trigonal CuInO2 [P3m1] was studied in DFT-PBEsol, where its crystallographic density D_x equals 6.410 g/cm3, its mean nearest-neighbour (NN) spacing equals 2.060 Å, its unit cell dimension a equals 3.430 Å, its lattice constant c equals 5.349 Å and its mean distance d_avg of the 4 nearest atoms from the In site equals 2.122 Å.